dissociation of adsorbed N2 into 2 N adatoms on Rh(111) with NH preadsorbed at 4.0 nm⁻², 1.01 nm² cell by harmonic transition-state theory on optB88-vdW//rev-vdW-DF2 (remark: the same calculation in rev-vdW-DF2 missed its lab check on clean surfaces' barriers) => log10(k1/s⁻¹), forward step, T = 200 °C -14.3, log10(k1/s⁻¹), forward step, T = 300 °C -9.7, log10(k1/s⁻¹), forward step, T = 400 °C -6.5, log10 of the backward rate constant in site⁻¹ s⁻¹ at 300 °C and unit coverages -8.7, common logarithm of the reaction probability per surface collision from the gas phase at 300 °C, layer blocking not included -20.6